Computed values

When Bi4SnSiO10 (No. 8) is calculated with GW (G0W0 from HSE06), the strong-absorption onset (α = 10 μm⁻¹) is 4.875 eV, the reflectivity at 589 nm is 12.91 %, the RI at 589 nm is 2.122, the k (589 nm) is 0.000, the RI at 193 nm is 2.702 and the k (193 nm) is 1.245.
When Lu2SnGeO7 (Imma) is calculated with HSE03, the strong-absorption onset (α = 10 μm⁻¹) is 5.966 eV, the reflectivity at 589 nm is 10.79 %, the RI at 589 nm is 1.978, the k (589 nm) is 0.000, the RI at 193 nm is 2.462 and the k (193 nm) is 0.256.
We ran hybrid DFT (HSE06) on In5Sb3S3 (Pmm2) and found that its strong-absorption onset (α = 10 μm⁻¹) is 2.264 eV, its reflectivity at 589 nm is 27.97 %, its RI at 589 nm is 3.204, its k (589 nm) is 0.344, its RI at 193 nm is 1.464 and its k (193 nm) is 2.001.
When orthorhombic CaZrO3 (Pnma) is calculated with DD-r2SCANH, the strong-absorption onset (α = 10 μm⁻¹) is 6.772 eV, the reflectivity at 589 nm is 10.30 %, the RI at 589 nm is 1.946, the k (589 nm) is 0.000, the RI at 193 nm is 2.483 and the k (193 nm) is 0.002. Measurements on CaZrO3 (Pnma) find a refractive index of 2.05 (orthorhombic perovskite, at 589 nm, least principal value).
We ran DSH on Ca2MgTe3 (No. 71) and found that its strong-absorption onset (α = 10 μm⁻¹) is 3.606 eV, its reflectivity at 589 nm is 21.15 %, its RI at 589 nm is 2.703, its k (589 nm) is 0.000, its RI at 193 nm is 1.896 and its k (193 nm) is 2.518.
When Ag2GeS3 (No. 36) is calculated with DD-r2SCANH, the strong-absorption onset (α = 10 μm⁻¹) is 2.569 eV, the reflectivity at 589 nm is 24.71 %, the RI at 589 nm is 2.969, the k (589 nm) is 0.149, the RI at 193 nm is 2.276 and the k (193 nm) is 1.457.
When Si4As3NO2 (No. 1) is calculated with DFT (PBEsol), the strong-absorption onset (α = 10 μm⁻¹) is 2.318 eV, the reflectivity at 589 nm is 30.68 %, the RI at 589 nm is 3.447, the k (589 nm) is 0.339, the RI at 193 nm is 1.735 and the k (193 nm) is 1.946.
We ran DFT (r2SCAN) on Sr2In3GaS8 (P222) and found that its strong-absorption onset (α = 10 μm⁻¹) is 3.573 eV, its reflectivity at 589 nm is 18.07 %, its RI at 589 nm is 2.479, its k (589 nm) is 0.000, its RI at 193 nm is 2.489 and its k (193 nm) is 1.875.